DFT results

TaMo2Si6 (C222), neutral Si vacancy (next to 2 Mo, 5 Si and 3 Ta), 36-atom cell / r²SCAN / average displacement of first-nearest-neighbor atoms away from the defect site -0.036 Å / maximum host-atom displacement 0.133 Å
Ga3ZnAg4La2 (P-4m2) / HSE / near-Fermi-level density of states (DOS, window half-width ≈ 0.4 eV) 0.530 states/eV per atom
PtTe (R-3m) / r²SCAN+rVV10+SOC / near-Fermi-level density of states (DOS, window half-width ≈ 0.4 eV) 0.429 states/eV per atom
HfK2HF5 (Amm2) / r²SCAN (remark: doubtful) / direction-averaged hole mass mh (harmonic mean) 7.952 m0